Simulation summary

Bi10Ba8O27 (10-11) (R-3, No. 148) was studied in r²SCAN (remark: perhaps lowered by a distortion), where its surface formation energy equals 0.37 J/m2.
PbPdTi (201) (Pnma, No. 62) was studied in GGA-PBEsol (remark: perhaps lowered by a distortion), where its surface formation energy equals 1.41 J/m2.
Within r²SCAN, Al3Fe5 (211) (Im-3m, No. 229) (remark: perhaps lowered by a distortion) is found to have a surface formation energy of 2.01 J/m2.
Within r2SCAN+rVV10, In2BiS4 (110) (P4/nnc, No. 126) is found to have a surface formation energy of 0.43 J/m2.
Within r²SCAN, Si2ON2 (221) (Cmc21, No. 36) (remark: may be polar) is found to have a surface formation energy of 2.62 J/m2.
Zn2Co2Ca (102) (I4/mmm, No. 139) was studied in r²SCAN (remark: perhaps lowered by a distortion), where its surface formation energy equals 1.05 J/m2.
Within r2SCAN+D4, BF13SOC2 (010) (P1, No. 1) is found to have a surface formation energy of 0.06 J/m2.
Within r²SCAN, Ga2HgGeAs4 (102) (I-4, No. 82) is found to have a surface formation energy of 0.56 J/m2.
Within r2SCAN+rVV10, MgSi5P2 (110) (P-4m2, No. 115) is found to have a surface formation energy of 1.17 J/m2.
ordered Ta1.5Nb1.5VIr4Ge4 (103) (Pmm2, No. 25) was studied in r²SCAN (remark: may be polar), where its surface formation energy equals 2.26 J/m2.
Pt5Se4 (001) (P21/c, No. 14) was studied in r²SCAN, where its surface formation energy equals 0.54 J/m2.
NbTiS4 (001) (P2/m, No. 10) was studied in r2SCAN+rVV10, where its surface formation energy equals 0.20 J/m2.